Computed values

Within PBEsol ΔSCF on r2SCAN+rVV10 geometries, a Cl atom (in Cl2H2NV; bonded to V; one of 2 alike) of the adsorbed product of the step O-VCl3* + NH3 → O-VCl2(NH2)* + HCl (earlier: VCl4 binds at O-H and loses Cl as HCl) on silanol-terminated SiO₂ (α-cristobalite, (101) face) with 4.9 single ≡Si–OH sites per nm² (adsorbed at an areal density of 0.61/nm²) (remark: its lab check passed, but had no case like this; the product may have lower forms) is found to have a Cl 2p3/2 binding energy (referenced to the vacuum level of the adsorbate-free surface, calibrated to one measured line) of 204.89 eV. A Cl atom (in CH3AlCl; bonded to Al, and to Zr of the surface; accepting an H bond from O) of the adsorbed product of the step O-H* + AlMe2Cl → O-AlMeCl* + CH4 on hydroxylated monoclinic ZrO₂(001) surface (7.5 bridging OH/nm²) (adsorbed at an areal density of 0.93/nm²) was studied in PBEsol ΔSCF on r2SCAN+rVV10 geometries (remark: its lab check passed, but had no case like this; the product may have lower forms), where its Cl 2p3/2 binding energy (referenced to the vacuum level of the adsorbate-free surface, calibrated to one measured line) equals 203.44 eV. Within PBEsol ΔSCF on r2SCAN+rVV10 geometries, a Cl atom (bonded to Zr, and to Ti of the surface; one of 3 alike) of intact adsorbed ZrCl4 on hydroxylated anatase TiO2(001), with 4.7 terminal OH per nm² (coverage 0.78 per nm²) (remark: its lab check passed, but had no case like this; the real surface's full reconstruction is left out) is found to have a Cl 2p3/2 binding energy (referenced to the vacuum level of the adsorbate-free surface, calibrated to one measured line) of 204.03 eV. A Cl atom (bonded to Ga, and to Hf of the surface; one of 2 alike) of intact adsorbed GaCl3 on hydroxylated (1̄11) surface of monoclinic HfO₂ with 2.3 terminal and 2.3 bridging OH groups per nm² (adsorbed at an areal density of 0.76/nm²) was studied in PBEsol ΔSCF on r2SCAN+rVV10 geometries (remark: its lab check passed, but had no case like this), where its Cl 2p3/2 binding energy (referenced to the vacuum level of the adsorbate-free surface, calibrated to one measured line) equals 204.28 eV. Within HSE06 ΔSCF on r2SCAN+rVV10 geometries, a surface Cl atom (bonded to Al of the adsorbate; 2.7 Å above the adsorbate-free surface's top heavy atom) beside reacted AlHMe2 (split into CH4AlCl (with Cl from the slab, on Cl) and CH3 (on Si)) on Si(100)-(2×1) with the dangling bond of every dimer atom saturated by one Cl (adsorbed at an areal density of 0.85/nm²) (remark: its lab check passed, but had no case like this; other products may be lower) is found to have a Cl 2p3/2 binding energy (referenced to the vacuum level of the adsorbate-free surface, calibrated to one measured line) of 203.84 eV. A Cl atom (bonded to Si of the surface; one of 2 alike) of reacted AlCl3 (split into AlCl (on N) and 2 × Cl (on Si)) on bare β-Si3N4(10-10) (coverage 0.76 per nm²) was studied in PBEsol ΔSCF on r2SCAN+rVV10 geometries (remark: its lab check passed, but had no case like this; other products may be lower), where its Cl 2p3/2 binding energy (referenced to the vacuum level of the adsorbate-free surface, calibrated to one measured line) equals 205.46 eV. A Cl atom (in Cl3Ti; bonded to Ti) of the adsorbed product of the step O-H* + TiCl4 → O-TiCl3* + HCl on hydroxyl-covered hexagonal La₂O₃(0001) bearing 10.0 OH groups per square nanometer (adsorbed at an areal density of 0.83/nm²) was studied in HSE06 ΔSCF on r2SCAN+rVV10 geometries (remark: its lab check passed, but had no case like this; one of several forms of this termination; the surface is metastable, as it has a lower form; the product may have lower forms; a little less sure, as it converged slowly), where its Cl 2p3/2 binding energy (referenced to the vacuum level of the adsorbate-free surface, calibrated to one measured line) equals 201.65 eV. A Cl atom (bonded to Ti of the surface) of the adsorbed product of the step ZrCl4 → ZrCl3* + Cl* on bare TiN(100) (coverage 0.86 per nm²) was studied in r2SCAN ΔSCF on r2SCAN+rVV10 geometries (remark: its lab check passed, but had no case like this; the product may have lower forms), where its Cl 2p3/2 core-level binding energy relative to EF (calibrated against one experimental peak) equals 198.07 eV. A Cl atom (in Cl3Si; bonded to Si) of the adsorbed product of the step SiCl4 → SiCl3* + Cl* on clean W(110) (adsorbed at an areal density of 0.88/nm²) was studied in r2SCAN ΔSCF on r2SCAN+rVV10 geometries (remark: its lab check passed, but had no case like this; the product may have lower forms; a charge-transfer final state, so the main line may lie higher), where its Cl 2p3/2 core-level binding energy relative to EF (calibrated against one experimental peak) equals 199.05 eV. Within r2SCAN ΔSCF on r2SCAN+rVV10 geometries, a Cl atom (bonded to 2 Al of the surface) of the adsorbed product of the step TiCl4 → TiCl3* + Cl* on AlN(101̄0) (clean surface) (adsorbed at an areal density of 1.08/nm²) (remark: its lab check passed, but had no case like this; the product may have lower forms) is found to have a Cl 2p3/2 binding energy (referenced to the vacuum level of the adsorbate-free surface, calibrated to one measured line) of 203.59 eV. A Cl atom (in Cl3Si; bonded to Si, and to Ru of the surface; one of 4 alike) of the adsorbed product of the step Si2Cl6 → SiCl3* + SiCl3* (SiCl3 = trichlorosilyl) on O(2×2)/Ru(0001) surface with hcp-site O at 1/4 ML coverage (adsorbed at an areal density of 0.99/nm²) was studied in RPBE ΔSCF on r2SCAN+rVV10 geometries (remark: its lab check passed, but had no case like this; the product may have lower forms), where its Cl 2p3/2 core-level binding energy relative to EF (calibrated against one experimental peak) equals 199.39 eV. A Cl atom (bonded to Mo) of intact adsorbed MoCl5 on bare CoSi2(111), ending in a Si-Co-Si trilayer (coverage 0.91 per nm²) was studied in PBEsol ΔSCF on r2SCAN+rVV10 geometries (remark: its lab check passed, but had no case like this; at best metastable, as a reacted form is lower; a charge-transfer final state, so the main line may lie higher), where its Cl 2p3/2 core-level binding energy relative to EF (calibrated against one experimental peak) equals 197.36 eV.